- anatase TiO2 [I41/amd], Mg on Ti's site next to interstitial H, in its lowest form at each charge: HSE06 (remark: an unsure charge correction; not checked against measurements) E_f(strained) − E_f(unstrained) for q = -1 at EF = E_VBM, hydrostatic ΔV/V0 = +1.5% -105 meV, formation energy at +2% (001) biaxial strain relative to the unstrained crystal, charge state -1, Fermi level at the valence band maximum -330 meV, formation enthalpy change of the defect in charge state -1 with uniaxial loading along [100] to +1% strain, preferred orientation, Fermi energy at the valence-band edge -88 meV
- diamond-cubic Ge [Fd-3m], W on Ge's site, in its lowest form at each charge: HSE06 (remark: the spin is unsure; a charge isn't stable at this strain) E_f(strained) − E_f(unstrained) for q = -1 at EF = E_VBM, hydrostatic ΔV/V0 = +1.5% -29 meV, formation energy shift for q = -1 at EF = EV under +2% in-plane biaxial strain on (001), energetically preferred orientation -272 meV, formation enthalpy change of the defect in charge state -1 with uniaxial loading along [110] to -1% strain, preferred orientation, Fermi energy at the valence-band edge -67 meV, formation enthalpy change of the defect in charge state -1 with uniaxial loading along [110] to +1% strain, preferred orientation, Fermi energy at the valence-band edge -64 meV